Simulation summary

formula	symmetry	case	functional	remark	distance from the Ar atom to its nearest neighbour, Ge (charge 0) [Å]	distance from the Ar atom to its nearest neighbour, Te (charge -2) [Å]
α-germanium telluride	R3m, No. 160	Ar interstitial defect (Ar<sub>i</sub>)	HSE06 hybrid DFT	the guest may have taken a host atom's site	3.04	3.23